Calculated properties

CsRb (P4/mmm), -3.6% equibiaxial strain in (001)
functional: DFT (PBE)
remark: without LO-TO splitting
highest optical phonon frequency at Γ: 44 1/cm

AlN2Y (P-4m2)
functional: DFT-LDA
electron effective mass m*: 0.36 m0